DFT results

## the gas-phase reaction Cr(dmamp)3 → Cr(dmamp)2 + dmamp, dmamp: 1-dimethylamino-2-methyl-2-propoxo
PBE0-D3(BJ) results
Cr-O distance to the leaving ligand in the reactant: 1.925 Å
Cr-N distance to the leaving ligand in the reactant: 2.277 Å
total Wiberg-Mayer bond order to the leaving ligand: 0.76
Bader charge on the leaving ligand in the reactant: -0.64 e
electronic dissociation energy to unrelaxed fragments: 496 kJ/mol

## gas-phase reaction CrO2(OEt)2 → CrO2(OEt) + OEt
PBE0-D3(BJ) results
Cr-O distance to the leaving ligand in the reactant: 1.728 Å
total Wiberg-Mayer bond order to the leaving ligand: 0.88
relaxed force constant of the bond that breaks: 428 N/m
Bader charge on the leaving ligand in the reactant: -0.40 e
electronic dissociation energy to unrelaxed fragments: 333 kJ/mol